First-principles data

barium plumbate (#12); r²SCAN; static dielectric constant 14.5
SrHOBr (#186), on the lattice of SrHOCl; r²SCAN; static dielectric constant 5.9
SrNiF<sub>6</sub> (#148); r²SCAN; static dielectric constant 6.5
Cs<sub>2</sub>PdH<sub>4</sub> (#136), +3.6% uniaxial strain along [001]; r²SCAN+D3(BJ)-ATM; static dielectric constant 5.7